First-principles data

| Crystal | Space group | Case | experimental value | Method | Remark | m$_e$* [m₀] |
|---|---|---|---|---|---|---|
| silicon dioxide (SiO$_2$) | P6$_2$22 | biaxial ε$_∥$ = +1%, (10$\bar{1}$0) plane | SiO2 (amorphous): electron mass = 0.5 m_e (film, tunnelling effective mass, thermally grown thin oxide, Fowler-Nordheim tunnelling) | SCAN | - | 0.52 |
| Ba$_2$ZrHfO$_6$ | P4/mmm | - | - | vdW-DF-C09 | - | 0.48 |
| Sc$_4$InN$_5$ | R$\bar{3}$m | - | - | r²SCAN | - | 0.42 |
| Ba$_2$HfPbO$_6$ | P4/mmm | - | - | PBE | doubtful: the gap is so narrow that the bands may be inverted | 0.16 |
| Ag4SSe | Amm2 | - | - | PBE | - | 0.27 |
| Hf$_2$SnSiO$_8$ | I$\bar{4}$m2 | under uniaxial strain of +1.2% in the [110] direction | - | PBE | - | 0.55 |
| PbZrO3 | Amm2 | - | - | PBEsol | - | 0.34 |
| HfZrO4 | P4/mmm | at 8 GPa | - | PBE | - | 0.84 |
| Mo$_2$S$_3$Se | C2/m | biaxial ε$_∥$ = +0.8%, (100) plane | - | PBE+D3(BJ) | doubtful | 0.61 |
| SnSi4C5 | R3m | +3% uniaxial strain along [11-20], other dimensions held | - | GFN1-xTB (tight binding) | doubtful | 0.66 |
| ScPb2NbO6 | Pmm2 | -4.5% biaxial strain in the (010) plane | - | r²SCAN | doubtful | 0.99 |
| In$_3$Ga$_2$AlP$_6$ | C222 | - | - | LDA | - | 0.10 |